Li2AgPb(110) surface [F-43m] (7.0 Å slab) was studied in DFT-PBEsol, where its work function Φ equals 3.9 eV.
Within r2SCAN+rVV10, a (110)-oriented film of PbSnTe2 (approximately 10 Å thick, {100} in cubic notation, with platinum replacing the outermost tin) is found to have a work function Φ of 4.8 eV.
Within DFT-PBEsol, WGeSi(100) surface [Cmmm] (9.3 Å slab) (remark: doubtful: it includes the strain energy of another functional's geometry) is found to have a surface energy σ of 2.2 J m-2.
Within HSE06@PBE, ilmenite-type LiNbO3(0001) surface (14.2 Å slab) is found to have an ionization potential (IP) of 7.9 eV.